HSE06 (relaxed in HSE06) run on interstitial H in amorphous In-W-Zn oxide (In:W:Zn = 3:1:2), 155-atom sample no. 4, Fermi level at the conduction band minimum, against ½H2 (remark: a learned potential made the glass; not checked against measurements; includes a lasting rearrangement of the glass) finished: energy of formation at the most favourable site as a hydroxyl group with two neighbouring trapped electrons (charge -1) = -0.85 eV
r2SCAN run on interstitial H in amorphous SnO2, 156-atom sample no. 4, Fermi level at the conduction band minimum, against ½H2 (remark: a learned potential made the glass; not checked against measurements) finished: formation energy at the most stable site in charge state +1 = -2.04 eV, formation energy E_f at the most favorable site for charge -1, with the -1 state restricted to the hydride = 0.63 eV